Computed values

[DFT-HSE06] MgAgSb (I-4c2), Te substituting for Sb, 1 in 8: energy of substitution = 0.09 eV
[DFT-PBEsol] RhCo2 (Fd-3m), neutral Rh antisite on the Co site, 24-atom supercell: D(E) averaged from about 0.4 eV below to about 0.4 eV above EF = 1.240 states/eV per atom, spin polarisation near the Fermi level = -55.99 %, net spin magnetization integrated over the cell = 36.01 μB, largest single-site spin moment (m_max) = 1.911 μB
[DFT-HSE06] MgPd5Ag4 (P4/mmm), (1 0 1) surface, film thickness 6.2 Å: D(E) averaged from about 0.2 eV below to about 0.2 eV above EF = 0.189 states/eV per atom
[DFT (LDA)] NbNi4Al (F-43m): D(E) averaged from about 0.4 eV below to about 0.4 eV above EF = 0.932 states/eV per atom
[MACE-MPA-0+D3(BJ) (machine-learned potential)] CaTiPbO5 (P-1) (remark: doubtful: the cell and its end members may not have kept one structure): mixing enthalpy with respect to P-1 CaTi2O5 and P-1 CaPb2O5 = 35.15 meV/atom
[DFT-r2SCAN] ZnGa4As4S (R3m), (11-20) surface, film thickness 6.0 Å: E_vac − E_CBM = 4.66 eV
[SevenNet-l3i5 (machine-learned potential)] Th2NAsO (P2/m): G_VRH = 50.03 GPa, aggregate Young's modulus Y (VRH) = 132.4 GPa, Poisson's ratio (Voigt–Reuss–Hill average) = 0.323, polycrystalline longitudinal elastic wave velocity vl = 4.503 km s⁻¹, transverse wave speed cT in a polycrystalline solid = 2.303 km s⁻¹, θD^el = 282.8 K
[MACE-MPA-0 (machine-learned potential)] IrGaO4 (I41md): K0 = 189 GPa
[DFT-HSE06] Cd3Hg2STe4 (R3m), (11-20) surface, 6.8 Å film: surface energy = 0.20 J m-2
[r²SCAN+rVV10] 4H-ZnS (P63mc), As substituting for Zn (site 2 of 2), 1 in 16: net spin magnetization integrated over the cell = 1 μB, largest single-site spin moment (m_max) = 0.370 μB
[OFR2] TaS2 (tantalum disulphide) (R-3m), substitutional In impurity at the Ta site, In doping level: 25%: D(E) averaged from about 0.4 eV below to about 0.4 eV above EF = 0.364 states/eV per atom
[HISS] SrV2P4O14 (P-1), substitutional As impurity at the P site (site 1 of 2), 1 in every 8 substituted: calculated energy gap between occupied and unoccupied states = 4.669 eV, net spin magnetization integrated over the cell = 8 μB, largest single-site spin moment (m_max) = 1.649 μB
[SOGGA] Zr3Ti2N5 (Immm), (0 1 0) surface, film thickness 6.7 Å (remark: doubtful: it includes the strain energy of another functional's geometry): surface energy = 1.57 J m-2
[DFT-r2SCAN] Ca2TeCl2 (P-3m1), substitutional Sb impurity at the Te site, 1 in every 6 substituted: energy of substitution = 2.58 eV
[DFT-HSE06] B11 TiAg (P4/nmm), (1 0 1) surface, film thickness 5.4 Å: WF = 3.83 eV
[vdW-DF-C09] KOsF6 (R-3), (11-20) surface, 11.3 Å film: VBM depth below vacuum = 7.03 eV
[HSEsol+SOC] AuInSn (F-43m), (1 1 0) surface, film thickness 9.3 Å (remark: doubtful): WF = 4.40 eV
[DFT (LDA)] VW3B8 (P6/mmm): calculated band-gap energy = 0.00 eV
[r²SCAN+rVV10+SOC] ScPd5As (P4/mmm), substitutional Si impurity at the As site, 1 in every 4 substituted: energy of substitution = -0.80 eV
[rVV10] InAlTe3 (R3m), Ga substituting for Al, 1 in 7: energy of substitution = 0.16 eV
[DFT-HSE06] InGaAl2P4 (I-42m), (100) surface, 13.9 Å film: surface energy = 1.17 J m-2
[DFT-HSE06] TaV5Ni2 (P-4m2): calculated band-gap energy = 0.00 eV
[DFT-r2SCAN] Mg3La4Ag (P4/mmm), neutral La antisite on the Mg site (14-fold site), 32-atom supercell: mean radial displacement of the defect's first coordination shell (positive outward) = 0.068 Å, largest host-atom relaxation distance = 0.164 Å
[PET-OMat-S (machine-learned potential)] α-iron sesquioxide, (11-20) surface, film thickness 7.0 Å: surface energy = 1.22 J m-2 [experiment: Fe2O3 (R-3c): mean surface energy 1.357 J/m²]
[DFT-HSE06] Sc7TiMo2Al6 (C2) (remark: doubtful: the average over energy may be far from the value at the Fermi level itself, and can even change the other way): D(E) averaged from about 0.4 eV below to about 0.4 eV above EF = 0.330 states/eV per atom
[optB86b-vdW] Nb4Ga2BC (P-31m) (remark: doubtful: it includes the strain energy of another functional's geometry): mixing enthalpy with respect to P63/mmc Nb2GaC and P63/mmc Nb2GaB = -15.91 meV/atom
[SOGGA] AuIn2 (Fm-3m), As substituting for Au, 1 in 8: D(E) averaged from about 0.4 eV below to about 0.4 eV above EF = 0.337 states/eV per atom
[DFT-r2SCAN] La4InTe3 (I4/mmm), substitutional Ga impurity at the In site, 1 in every 4 substituted: lattice parameter a = 6.502 Å, c = 13.05 Å, average distance from the dopant site to its 6 nearest neighbors = 3.156 Å, relative change in mean atomic volume = -0.723 %
[DFT-HSE06] ZrTiFe2Ir2Al2 (P-4m2), neutral Ir vacancy defect, 32-atom supercell: calculated maximum bandgap in the neighbourhood of the Fermi energy = 1.304 eV
[LDA (VWN)] cubic BaF2 (Fm-3m), (110) surface, 10.9 Å film (remark: doubtful: it includes the strain energy of another functional's geometry): surface energy = 0.54 J m-2 [experiment: BaF2 (Fm-3m): surface energy 0.28 J/m² (single crystal, solid-vapour)]
[DFT-HSE06] K2BC3N3 (Fdd2), (0 1 0) surface, film thickness 13.3 Å: mean nearest-neighbour (NN) spacing = 1.575 Å, z_max − z_min of the slab's atomic positions = 12.34 Å, minimum interatomic distance = 1.168 Å
[DFT-r2SCAN] tetragonal GeP (I4mm), neutral Ge-on-P antisite, 32-atom cell: D(E) averaged from about 0.4 eV below to about 0.4 eV above EF = 0.236 states/eV per atom